Simulation summary

| compound | space group | functional | result |
|---|---|---|---|
| triclinic C8H26Br6O4S4Te | P-1, #2 | r2SCAN+rVV10 | a-axis electron effective mass 1.3 m_0; effective mass of electrons at an angle of 25° to the crystallographic b axis 25 m_0 |
| monoclinic TlNbOI4 | C2, #5 | r2SCAN+rVV10 | electron effective mass m_e* along the c direction 0.30 m_0; electron effective mass m_e* along the b direction 1.4 m_0 |
| Ba2YbTaO6 | I4/m | r²SCAN | m_e* in the ab plane 13 m_0; electron effective mass m_e* along the c direction 13 m_0 |
| rhombohedral Ni2GaSbO6 | R3, #146 | r2SCAN+U | m_e* in the ab plane 0.34 m_0; electron effective mass m_e* along the c direction 0.31 m_0 |
| rhombohedral K4Tb3YS8 | R-3m, #166 | r2SCAN+rVV10 | m_e* in the ab plane 0.51 m_0; electron effective mass m_e* along the c direction 0.73 m_0 |
| monoclinic In2NpI4Br2 | C2/m, #12 | r2SCAN+rVV10 | effective mass of electrons at an angle of 4° to the crystallographic a axis 4.0 m_0; electron effective mass m_e* along the b direction 5.0 m_0; electron effective mass at 4° from the normal to the ab plane 20 m_0 |
| TlLaTeS | R-3m | r2SCAN+rVV10 | m_e* in the ab plane 1.6 m_0; electron effective mass m_e* along the c direction 2.6 m_0 |
| andalusite-type Al2GeO5 | - | r²SCAN | a-axis electron effective mass 0.42 m_0; electron effective mass m_e* along the c direction 0.43 m_0; electron effective mass m_e* along the b direction 0.44 m_0 |
| Ca5Cr3O13 | P1 | r2SCAN+U | electron effective mass at 14° from the normal to the bc plane 22 m_0; electron effective mass m* along a direction tilted 14° from the reciprocal axis b* 39 m_0 |
| rhombohedral LaGdN2 | R-3m, #166 | r²SCAN | m_e* in the ab plane 0.22 m_0; electron effective mass m_e* along the c direction 0.24 m_0 |
| monoclinic NaUBr6 | C2/c, #15 | r2SCAN+rVV10 | a-axis electron effective mass 22 m_0; electron effective mass m_e* along the b direction 29 m_0 |
| GaGeSe | R-3m | r2SCAN+rVV10 | m_e* in the ab plane 0.13 m_0; electron effective mass m_e* along the c direction 0.088 m_0 |
| orthorhombic CaAgPaS4 | Imma, #74 | r2SCAN+rVV10 | a-axis electron effective mass 3.0 m_0; electron effective mass m_e* along the b direction 3.5 m_0 |
| tetragonal Cs2Cd2AsP | P4mm, #99 | r2SCAN+rVV10 | m_e* in the ab plane 0.19 m_0; electron effective mass m_e* along the c direction 1.3 m_0 |
| monoclinic RbTlNbBr6 | C2/c, #15 | r2SCAN+rVV10 | effective mass of electrons at an angle of 27° to the crystallographic a axis 3.6 m_0; electron effective mass m_e* along the b direction 5.2 m_0; effective mass of electrons at an angle of 5° to [101] 9.2 m_0 |
| MgGeN2 | I-42d | r²SCAN | m_e* in the ab plane 0.27 m_0; electron effective mass m_e* along the c direction 0.24 m_0 |
| rhombohedral La3O3Se | R-3, #148 | r²SCAN | m_e* in the ab plane 0.83 m_0; electron effective mass m_e* along the c direction 1.2 m_0 |
| SrCrO(AsO4) | C2/c | r2SCAN+U | electron effective mass at 3° from the normal to the bc plane 1.3 m_0; electron effective mass m_e* along the b direction 1.8 m_0; m_e* at 3° from c 4.9 m_0 |
| rhombohedral HgSn2I4 | R-3m, #166 | r2SCAN+rVV10 | m_e* in the ab plane 0.26 m_0; electron effective mass m_e* along the c direction 0.92 m_0 |
| tetragonal BaZnCm2S5 | I4/mcm, #140 | r²SCAN | m_e* in the ab plane 0.49 m_0; electron effective mass m_e* along the c direction 1.5 m_0 |
| tetragonal Cs2MnAuCl6 | I4/mmm, #139 | r2SCAN+U+rVV10 | m_e* in the ab plane 0.37 m_0; electron effective mass m_e* along the c direction 36 m_0 |
| monoclinic K2NpSbTe4 | P2/m, #10 | r2SCAN+rVV10 | electron effective mass m_e* along the b direction 0.15 m_0; effective mass of electrons at an angle of 3° to the crystallographic a axis 0.36 m_0; electron effective mass at 3° from the normal to the ab plane 0.63 m_0 |
| monoclinic BiMnBr5 | C2/c, #15 | r2SCAN+U+rVV10 | electron effective mass along [101] 0.12 m_0; electron effective mass along [10−1] 14 m_0; electron effective mass m_e* along the b direction 16 m_0 |
| rhombohedral Sr4CoO6 | R-3c, #167 | r2SCAN+U | m_e* in the ab plane 3.3 m_0; electron effective mass m_e* along the c direction 4.1 m_0 |
| BaCuCmSe3 | Cmcm | r2SCAN+rVV10 | a-axis electron effective mass 0.39 m_0; electron effective mass m_e* along the b direction 0.81 m_0; electron effective mass m_e* along the c direction 0.92 m_0 |
| rhombohedral Sc3AlO6 | R-3, #148 | r²SCAN | m_e* in the ab plane 4.2 m_0; electron effective mass m_e* along the c direction 2.4 m_0 |
| orthorhombic CsRb2CdF5 | Immm, #71 | r²SCAN | electron effective mass m_e* along the c direction 0.49 m_0; a-axis electron effective mass 0.50 m_0; electron effective mass m_e* along the b direction 0.53 m_0 |
| orthorhombic Li2Fe2SiO6 | C222, #21 | r2SCAN+U | a-axis electron effective mass 19 m_0 |
| triclinic Na2Pd(SeO4)2 | P-1, #2 | r²SCAN | effective mass of electrons at an angle of 14° to the crystallographic a axis 3.4 m_0; electron effective mass m* along a direction tilted 17° from the reciprocal axis b* 11 m_0 |
| tetragonal LaPaSi2O8 | I-4m2, #119 | r²SCAN | electron effective mass m_e* along the c direction 7.7 m_0 |
| K5IBr4 | I4/mmm | r2SCAN+rVV10 | m_e* in the ab plane 0.39 m_0; electron effective mass m_e* along the c direction 0.40 m_0 |
| monoclinic C3H9Br2N | P2_1/c, #14 | r2SCAN+rVV10 | electron effective mass m_e* along the b direction 2.2 m_0; electron effective mass at 17° from the normal to the bc plane 3.2 m_0; m_e* at 17° from c 5.4 m_0 |